First-principles data

Crystal  System  Functional  Remark  Activation energy of non-dissociative desorption at 250 °C (Arrhenius) [eV]  log10(k_des/s⁻¹) for molecular desorption at 150 °C  log10(k_des/s⁻¹) for molecular desorption at 250 °C  log10(k_des/s⁻¹) for molecular desorption at 350 °C
amorphous TiO2 with 4.1 OH/nm²  bis(ethylcyclopentadienyl)ruthenium adsorbed on a full inhibitor layer of acetic acid (bound by AcOH + OH* → C2H3O2* + H2O; 4.1 per nm²), 1.46 nm² cell  transition-state theory on rev-vdW-DF2//r²SCAN+rVV10  not checked against measurements; one patch of a glass that a learned potential made; with estimated vibrations  0.78  8.9  10.7  11.9